[rev-vdW-DF2] BN (P6̄m2), under biaxial strain of +0.8% in the (0001) plane: lattice parameter a = 2.531 angstrom, lattice parameter c = 6.480 angstrom, density = 2.293 g cm⁻³, mean distance to the closest neighbouring atom = 1.461 angstrom, shortest N–X distance (X in the first shell) = 1.461 angstrom, distance from N to its farthest first-shell neighbor = 1.461 angstrom [measured: unstrained BN (cubic (β), F-43m): density = 3480 kg/m³; unstrained BN (α, hexagonal, P-6m2): a = 2.504, c = 6.661 Å]